Computed values

Within rev-vdW-DF2, Si2H6* → 2 SiH3* on F-precovered Mo(110) (7.1 F/nm²) (1.12 nm² cell) (remark: the layer rearranges into a higher form than its reference, and a lower one may exist; further bonds break past the saddle) is found to have a TS bond distance of the cleaving Si–Si bond of 3.52 Å, a ν‡ (magnitude of the imaginary frequency, fixed slab) of 63 1/cm, a Bader charge on the adsorbate in the transition state (net) of -0.47 e and a zero-point vibrational energy correction to the forward reaction barrier of -0.01 eV.